DFT results

Within DFT-HSE06, ScZr5Rh6(010) surface (space group Cmmm) (13.8 Å slab) is found to have a density of states within about 0.2 eV of the Fermi level of 0.470 states/eV per atom. Within r2SCAN+rVV10, Ni3Al2(100) surface (space group Fdd2) (6.3 Å slab) is found to have a density of states within about 0.2 eV of the Fermi level of 0.634 states/eV per atom.